With r²SCAN, we obtain for a Br_i center in TiSi2 (space group Fddd, No. 70) (lowest-energy site, Br kicks out Si and occupies its site, Br coordinated by 5 Ti and 10 Si, host Si displaced off-lattice) a shortest Br-Ti distance of 2.59 Å, a shortest Br-Si distance of 2.78 Å and a distance of Br from the nearest ideal Si site (a vacated one) of 0.12 Å.